formula & space group & functional & result \\
\hline
Hf$_{2}$SnC MAX phase & P6$_{3}$/mmc & DFT (r2SCAN) & unscreened plasma energy ħω_pl 5.3 eV; v$_{F}$,rms 0.69 ×10⁶ m/s; N(E$_{F}$) for both spins 0.39 per eV per atom; electron–phonon mass-enhancement parameter λ 0.41; transport electron-phonon coupling constant 0.42; median phonon energy weighted by α_tr²F(ω)/ω 16 meV \\
Sc3TlB & Pm-3m & PBEsol with spin–orbit coupling & unscreened plasma energy ħω_pl 2.5 eV; v$_{F}$,rms 0.20 ×10⁶ m/s; logarithmic average phonon frequency ω$_{log}$ 19 meV; λ-weighted rms phonon frequency √⟨ω²⟩ 29 meV; λ⟨ω²⟩ 660 meV²; phonon energy at which the cumulative electron-phonon coupling λ(ω) reaches half its total 19 meV \\
Sr2Ca6Ir & Fm-3m & PBEsol with spin–orbit coupling & unscreened plasma energy ħω_pl 2.3 eV; v$_{F}$,rms 0.30 ×10⁶ m/s; logarithmic average phonon frequency ω$_{log}$ 9.6 meV; λ-weighted rms phonon frequency √⟨ω²⟩ 13 meV; λ⟨ω²⟩ 28 meV²; phonon energy at which the cumulative electron-phonon coupling λ(ω) reaches half its total 8.5 meV \\
tetragonal Ge2 Ho1 Pd2 & I4/mmm & DFT (r2SCAN) & unscreened plasma energy ħω_pl 5.5 eV; v$_{F}$,rms 0.69 ×10⁶ m/s; N(E$_{F}$) for both spins 0.44 per eV per atom; electron–phonon mass-enhancement parameter λ 0.55; transport electron-phonon coupling constant 0.57; median phonon energy weighted by α_tr²F(ω)/ω 9.3 meV \\